Simulation summary

Calculations on Sc<sub>2</sub>MnCuSi<sub>4</sub> in Amm2 (-1.2% equibiaxial strain in (001)) with r²SCAN yield an electronic DOS in a window of about ±0.2 eV centered on the Fermi energy of 0.479 states/eV per atom, an energy relative to the unstrained structure of 4.697 meV atom⁻¹ and a mean biaxial stress (tension positive) of -4.229 GPa.